Calculated properties

crystal	space group	functional	E$_f$ [eV per atom]
calcite-type ferric borate	-	r²SCAN	-2.12
Pt$_4$Ag$_5$	I4/mmm	r²SCAN	0.02
KZnP	P6$_3$/mmc	r²SCAN	-0.59
monoclinic Nb6C5	C2/m	r²SCAN	-0.70
Rb$_{24}$La$_7$NbSb$_{16}$O$_{48}$	Cm	r²SCAN	-2.10
orthorhombic lithium indium sulfide	-	r²SCAN	-1.14
ordered Ta$_{0.5}$Nb$_{0.5}$WS$_4$	Pmm2	r2SCAN+D4	-1.06
Ag$_2$CdSiTeSe$_3$	P1	HSE	-0.43
GaHf$_3$N$_2$	P6$_3$/mmc	GGA-PBEsol	-1.43
antiperovskite La$_3$AlN	Pm-3m	r2SCAN+rVV10	-0.91
LiCr(CO$_3$)$_2$	R-3	r2SCAN+U	-1.94
La$_3$CSb	P6$_3$/mmc	r²SCAN	-0.77